Crystal, System, Method, Remark, "log10 kb (s⁻¹ per site, unit coverages) at 300 °C"
bond scission of adsorbed MoO(CH₃)Cl₂ that gives Mo(CH₃)Cl₂* and O* on molybdenum (110), -, harmonic transition-state theory on RPBE//rev-vdW-DF2, an earlier saddle may be higher; further bonds break past the saddle, 9.6
Rh(211): Rh(C₂H₄)₂(acac)* -> Rh(C₂H₄)₂* + acac*, acac: acetylacetonate, harmonic transition-state theory on RPBE//rev-vdW-DF2, a pose with a barely broken bond is lower, -2.9
the reaction BBB* → B2* + B* on Ru/Si-terminated CsCl-type RuSi(110), -, harmonic transition-state theory on rev-vdW-DF2, this method missed its lab check on barriers; the saddle has no imaginary mode on a rigid slab; the surface itself rearranges, 7.3
"surface reaction SiCl₂_ad → SiCl_ad + Cl_ad on Si-precovered, Si-terminated C54-TiSi₂(111) (17.6 Si_ad nm⁻²)", supercell area of 1.36 nm², harmonic transition-state theory on rev-vdW-DF2, this method missed its lab check on clean surfaces' barriers; the surface itself rearranges; the layer rearranges into a lower form than its reference; an adsorbed state may be short-lived; the layer has a lower arrangement that the search missed; the search may have missed a lower arrangement of the layer, 6.3